Task: estimate the PBEsol on HSE06 geometries result for interstitial O next to interstitial O in beta-Si3N4 in P63/m (charge -1, spin 1/2, about C1 symmetry, nucleus: N with 1 N at 1.36 Å and 2 Si at 1.73 to 1.75 Å, 1.36 Å from the atom with the most spin) (remark: the sign means little, as η is near 1).
Answer: quadrupole coupling eQVzz/h of ¹⁴N -4.23 MHz